Calculated properties

Calculations on gaseous HfCl4(PH3)⁺ (doublet, cation of: tetrachloro(phosphine)hafnium) with ωB97X-D3(BJ) yield a shortest Hf-Cl distance (center to ligand) of 2.284 Å, a longest Hf-Cl distance (center to ligand) of 2.332 Å, a Hf-P distance of 3.059 Å, a smallest Cl-Hf-Cl angle of 104 degrees, a largest Cl-Hf-Cl angle of 115 degrees and a smallest Cl-Hf-P angle of 65 degrees.

Calculations on gaseous HfCl4(SMe2)⁺ (doublet, cation of: tetrachloro(dimethyl sulfide)hafnium) with ωB97X-D3(BJ) yield a shortest Hf-Cl distance (center to ligand) of 2.288 Å, a longest Hf-Cl distance (center to ligand) of 2.368 Å, a Hf-S distance of 3.632 Å, a smallest Cl-Hf-Cl angle of 104 degrees, a largest Cl-Hf-Cl angle of 113 degrees and a smallest Cl-Hf-S angle of 54 degrees.

With ωB97X-D3(BJ), we obtain for gaseous HfCl3(NEtMe) (name: trichloro(ethylmethylamido)hafnium) a shortest Hf-Cl distance (center to ligand) of 2.337 Å, a longest Hf-Cl distance (center to ligand) of 2.351 Å, a Hf-N distance of 1.972 Å, a smallest Cl-Hf-Cl angle of 110 degrees, a largest Cl-Hf-Cl angle of 112 degrees and a smallest Cl-Hf-N angle of 107 degrees.

With PBE0-D3(BJ), we obtain for gaseous HfCl4(NHMe2) a shortest Hf-Cl distance (centre to ligand) of 2.337 Å, a longest Hf-Cl distance (centre to ligand) of 2.348 Å, a Hf-N distance (centre to ligand) of 2.419 Å, an intrinsic atomic orbital charge on the central Hf of 1.23 e and a Bader charge on the central Hf of 2.47 e.

Calculations on gaseous HfCl3(StBu) with PBE0-D3(BJ) yield a shortest Hf-Cl distance (centre to ligand) of 2.306 Å, a longest Hf-Cl distance (centre to ligand) of 2.320 Å, a Hf-S distance (centre to ligand) of 2.375 Å, an intrinsic atomic orbital charge on the central Hf of 1.16 e and a Bader charge on the central Hf of 2.35 e.

Calculations on gaseous HfCl3(NH2)⁻ (doublet, anion of: amidotrichlorohafnium) with ωB97X-D3(BJ) yield a shortest Hf-Cl distance (center to ligand) of 2.441 Å, a longest Hf-Cl distance (center to ligand) of 2.458 Å, a Hf-N distance of 2.066 Å, a smallest Cl-Hf-Cl angle of 95 degrees, a largest Cl-Hf-Cl angle of 161 degrees and a smallest Cl-Hf-N angle of 91 degrees.

Calculations on gaseous HfCl4(py) (py: pyridine) with PBE0-D3(BJ) yield a shortest Hf-Cl distance (centre to ligand) of 2.336 Å, a longest Hf-Cl distance (centre to ligand) of 2.346 Å, a Hf-N distance (centre to ligand) of 2.424 Å, an intrinsic atomic orbital charge on the central Hf of 1.23 e and a Bader charge on the central Hf of 2.48 e.

Calculations on gaseous HfCl3(NMe2) (name: trichloro(dimethylamido)hafnium) with ωB97X-D3(BJ) yield a shortest Hf-Cl distance (center to ligand) of 2.337 Å, a longest Hf-Cl distance (center to ligand) of 2.349 Å, a Hf-N distance of 1.976 Å, a smallest Cl-Hf-Cl angle of 110 degrees, a largest Cl-Hf-Cl angle of 112 degrees and a smallest Cl-Hf-N angle of 107 degrees.